Simulation summary

Crystal & Space group & Theory & Remark & Result \\
\hline
CrMgRb$_2$H$_6$ & P$\bar{3}$m1, trigonal & r2SCAN meta-GGA & - & stiffness matrix element C33 105.9 GPa; stiffness matrix element C44 5.84 GPa; VRH Poisson's ratio 0.252; polycrystalline P-wave velocity 3.754 km/s; transverse sound velocity v$_t$ of the polycrystalline aggregate 2.163 km/s; Debye temperature derived from elastic moduli 284.0 K \\
Cu$_3$Ni$_3$Ti$_2$ & R32, rhombohedral & DFT (PBEsol) & - & stiffness matrix element C33 266.9 GPa; stiffness matrix element C44 67.60 GPa; VRH Poisson's ratio 0.355; polycrystalline P-wave velocity 5.716 km/s; transverse sound velocity v$_t$ of the polycrystalline aggregate 2.713 km/s; Debye temperature derived from elastic moduli 396.5 K \\
Pd$_3$Pt$_3$Rh & R$\bar{3}$, rhombohedral & DFT (PBEsol) & - & stiffness matrix element C33 384.8 GPa; stiffness matrix element C44 69.78 GPa; VRH Poisson's ratio 0.361; polycrystalline P-wave velocity 4.657 km/s; transverse sound velocity v$_t$ of the polycrystalline aggregate 2.173 km/s; Debye temperature derived from elastic moduli 298.1 K \\
RhLaAsF & P4/nmm, tetragonal & DFT (PBEsol) & - & stiffness matrix element C33 158.1 GPa; stiffness matrix element C44 72.78 GPa; VRH Poisson's ratio 0.273; polycrystalline P-wave velocity 5.110 km/s; transverse sound velocity v$_t$ of the polycrystalline aggregate 2.855 km/s; Debye temperature derived from elastic moduli 366.1 K \\
Pd$_4$CaGe$_2$ & P4$_2$/mnm, tetragonal & DFT (PBEsol) & - & stiffness matrix element C33 187.9 GPa; stiffness matrix element C44 56.97 GPa; VRH Poisson's ratio 0.361; polycrystalline P-wave velocity 4.734 km/s; transverse sound velocity v$_t$ of the polycrystalline aggregate 2.207 km/s; Debye temperature derived from elastic moduli 288.9 K \\
MnFe$_2$GeN & I4/mcm, tetragonal & DFT (PBEsol) & not the ground state & stiffness matrix element C33 368.9 GPa; stiffness matrix element C44 95.86 GPa; maximum local spin moment 1.030 Bohr magnetons; VRH Poisson's ratio 0.306; polycrystalline P-wave velocity 6.797 km/s; transverse sound velocity v$_t$ of the polycrystalline aggregate 3.592 km/s \\
InSn3Se4 & P4/mmm & DFT (PBEsol) & - & stiffness matrix element C33 125.6 GPa; stiffness matrix element C44 11.85 GPa; VRH Poisson's ratio 0.307; polycrystalline P-wave velocity 3.758 km/s; transverse sound velocity v$_t$ of the polycrystalline aggregate 1.984 km/s; Debye temperature derived from elastic moduli 223.2 K \\
La2RuIr3 & P63/mmc & DFT (PBEsol) & - & stiffness matrix element C33 279.9 GPa; stiffness matrix element C44 44.95 GPa; VRH Poisson's ratio 0.347; polycrystalline P-wave velocity 4.348 km/s; transverse sound velocity v$_t$ of the polycrystalline aggregate 2.107 km/s; Debye temperature derived from elastic moduli 266.6 K \\
CuPtBa$_2$ & R3m, rhombohedral & DFT (PBEsol) & - & stiffness matrix element C33 21.16 GPa; stiffness matrix element C44 2.52 GPa; VRH Poisson's ratio 0.334; polycrystalline P-wave velocity 2.165 km/s; transverse sound velocity v$_t$ of the polycrystalline aggregate 1.081 km/s; Debye temperature derived from elastic moduli 110.5 K \\
Sc$_5$SiS$_4$ & I4/m, tetragonal & DFT (PBEsol) & - & stiffness matrix element C33 246.3 GPa; stiffness matrix element C44 43.55 GPa; VRH Poisson's ratio 0.245; polycrystalline P-wave velocity 7.176 km/s; transverse sound velocity v$_t$ of the polycrystalline aggregate 4.169 km/s; Debye temperature derived from elastic moduli 529.5 K \\
Rh2NiInC & #123 & r2SCAN meta-GGA & - & stiffness matrix element C33 307.5 GPa; stiffness matrix element C44 38.41 GPa; VRH Poisson's ratio 0.373; polycrystalline P-wave velocity 5.505 km/s; transverse sound velocity v$_t$ of the polycrystalline aggregate 2.480 km/s; Debye temperature derived from elastic moduli 355.0 K \\
SrRh2Zn2 & I4/mmm & DFT (PBEsol) & - & stiffness matrix element C33 144.4 GPa; stiffness matrix element C44 38.03 GPa; VRH Poisson's ratio 0.357; polycrystalline P-wave velocity 4.339 km/s; transverse sound velocity v$_t$ of the polycrystalline aggregate 2.048 km/s; Debye temperature derived from elastic moduli 259.3 K \\
Pt$_5$W & R32, rhombohedral & DFT (PBEsol) & - & stiffness matrix element C33 472.3 GPa; stiffness matrix element C44 74.11 GPa; VRH Poisson's ratio 0.360; polycrystalline P-wave velocity 4.518 km/s; transverse sound velocity v$_t$ of the polycrystalline aggregate 2.115 km/s; Debye temperature derived from elastic moduli 287.3 K \\
Ag$_3$RbSe$_2$ & P$\bar{3}$m1, trigonal & DFT (PBEsol) & - & stiffness matrix element C33 10.16 GPa; stiffness matrix element C44 10.50 GPa; VRH Poisson's ratio 0.245; polycrystalline P-wave velocity 2.154 km/s; transverse sound velocity v$_t$ of the polycrystalline aggregate 1.252 km/s; Debye temperature derived from elastic moduli 133.3 K \\
Nb$_2$TaTiC$_3$ & R3m, rhombohedral & DFT (PBEsol) & - & stiffness matrix element C33 447.1 GPa; stiffness matrix element C44 70.16 GPa; VRH Poisson's ratio 0.317; polycrystalline P-wave velocity 6.689 km/s; transverse sound velocity v$_t$ of the polycrystalline aggregate 3.460 km/s; Debye temperature derived from elastic moduli 505.3 K \\
SnCuAg$_2$Se$_4$ & I$\bar{4}$, tetragonal & DFT (PBEsol) & - & stiffness matrix element C33 70.16 GPa; stiffness matrix element C44 18.70 GPa; VRH Poisson's ratio 0.398; polycrystalline P-wave velocity 3.634 km/s; transverse sound velocity v$_t$ of the polycrystalline aggregate 1.496 km/s; Debye temperature derived from elastic moduli 173.1 K \\